When Be3SiP2Se2 in P-4m2 is calculated with r2SCAN, the average volume per atom is 17 Å³/atom. We ran r2SCAN on Ta7Fe9Sb8 in F-43m and found that its ρ is 11.05 g/cm^3, its formation energy ΔE_cp relative to the most competing phases is 53 meV/atom and its cohesive energy of the solid is 5.03 eV/atom. We ran r2SCAN on Al3AgTl2Si3O12 in Cc and found that its average volume per atom is 18 Å³/atom. When RbTaN2 (rubidium tantalum nitride) in Pna21 is calculated with r2SCAN, the enthalpy of formation is -1.1 eV/atom. When intermetallic KAu11Ga20 in P-3m1 is calculated with r²SCAN+rVV10, the highest Drude plasma frequency along any direction is 5.91 eV and the difference between the maximum and minimum plasma frequencies is 5.03 eV. We ran Boltzmann equation in PET-OMat, on a structure that the potential relaxed and DFT didn't on CsGdO2 (cesium gadolinium oxide) in P63/mmc (temperature: 300) and found that its coherence (tunnelling) conductivity normalised to total κ_L at 300 K (BTE, MLIP force constants) is 5.00 %, its four-phonon scattering rate normalized to the total rate for heat-carrying phonons at 300 K (BTE with MLP force constants) is 11.4 %, its phonon mean-free-path at a normalised accumulated thermal conductivity of 0.5 at 300 K (Peierls–Boltzmann equation, ML interatomic potential) is 15.6 nm, its lattice thermal conductivity κ_a at 300 K (Boltzmann transport, ML potential) is 4.59 W/m-K, its BTE-calculated LTC along the b axis at 300 K using a machine-learning force field (MLFF) is 4.59 W/m-K and its c-axis phonon thermal conductivity κ_ph at T = 300 K (Boltzmann transport equation, MLFF) is 2.61 W/m-K. When the (110) surface plane of CaAg2Si2 (calcium silver silicide) in I4/mmm is calculated with r2SCAN, the work function is 3.9 eV. We ran r2SCAN on the (001) surface plane of CsCdSb (cesium cadmium antimonide) in P4/nmm and found that its surface energy σ is 0.1 J/m^2. When tetragonal TlInSe2 in I4/mcm (temperature: 300) is calculated with r²SCAN+rVV10, the lattice contribution to the thermal conductivity at 300 K, maximized over direction (Boltzmann equation, r2SCAN functional) is 1.49 W/m-K, the isotope-pure κ_ph at T = 300 K, averaged over directions (BTE, r2SCAN) is 0.75 W/m-K, the r2SCAN BTE 4ph share of heat-carrying phonon scattering at T = 300 K is 31.8 %, the phonon mean-free-path at a normalised accumulated thermal conductivity of 0.5 at 300 K (Peierls–Boltzmann equation, r²SCAN) is 4.2 nm, the r2SCAN phonon thermal conductivity in the a direction at 300 K from Boltzmann transport theory is 0.38 W/m-K and the b-axis lattice thermal conductivity at 300 K from the Boltzmann transport equation with r2SCAN is 0.38 W/m-K. We ran G0W0 from r²SCAN on intermetallic In4Sn2Bi in I4/mmm (start: r²SCAN) and found that its hot-electron lifetime at 2 eV (G0W0) is 12.1 fs, its electron IMFP at 2 eV (G0W0) is 12.7 nm, its G0W0 hole lifetime at 2 eV is 9.2 fs, its G0W0 hole inelastic mean free path at 2 eV is 9.3 nm and its electron IMFP at 5 eV (G0W0) is 2.3 nm. We ran r²SCAN+rVV10 on WGa2MgO4Se2 in P3m1 and found that its ρ is 6.72 g/cm^3, its formation energy ΔE_cp relative to the most competing phases is 127 meV/atom and its cohesive energy of the solid is 5.08 eV/atom. We ran HSE06 on Zn4H2SCl4 in Cmc21 (temperature: 300) and found that its phonon thermal conductivity in the direction of highest conductivity at 300 K from HSE06 Boltzmann transport calculations is 0.76 W/m-K, its κ_L,avg (300 K, isotopically pure, BTE, HSE06) is 0.73 W/m-K, its 4ph share of the total scattering rate of heat-carrying phonons at 300 K (HSE06 phonon BTE) is 43.3 %, its Λ at κ_cum/κ_L = 0.5 (HSE06 phonon BTE, 300 K) is 9.0 nm, its phonon thermal conductivity along a at 300 K from the BTE with HSE06 force constants is 0.74 W/m-K and its BTE-calculated LTC along the b axis at 300 K using HSE06 is 0.67 W/m-K.